Simulation summary

crystal  symmetry  case  functional  remark  result
elemental silicon-I  -  defect pair of a substitutional Zn atom and a substitutional Sb atom, in its lowest form at each charge  DD-r2SCAN  -  lowest principal value of the elastic dipole (positive if it expands the crystal) (charge -1, Fermi level at the valence band top) 7.1 eV; middle principal value of the elastic dipole (positive if it expands the crystal) (charge -1, Fermi level at the valence band top) 8.0 eV; highest principal value of the elastic dipole (positive if it expands the crystal) (charge -1, Fermi level at the valence band top) 8.0 eV
orthorhombic hafnium dioxide  #29  defect pair of a substitutional Y impurity at the Hf site and a substitutional La impurity at the Hf site, in its lowest form at each charge  HSE06 hybrid DFT  the pair may not be bound; not checked against measurements  lowest principal value of the elastic dipole (positive if it expands the crystal) (charge -2, Fermi level at the valence band top) 23.8 eV; middle principal value of the elastic dipole (positive if it expands the crystal) (charge -2, Fermi level at the valence band top) 29.5 eV; highest principal value of the elastic dipole (positive if it expands the crystal) (charge -2, Fermi level at the valence band top) 40.3 eV